Computed values

[rev-vdW-DF2//r2SCAN+rVV10] α-cristobalite SiO2(101) surface with 4.9 single silanols/nm², etch step (*O)3SnF + H2O(g) → (*O)2SnF(OH)···*OH (H2O adding across the Sn-O back bond; Sn in place of the reacting Si atom), lateral cell size: 1.63 nm² (remark: r2SCAN+rVV10 missed its lab check on barriers): barrier height ΔE‡ above the adsorbed pre-reaction complex = 0.61 eV, ΔE‡ measured from the separated reactants = -0.26 eV, reverse activation energy = 0.31 eV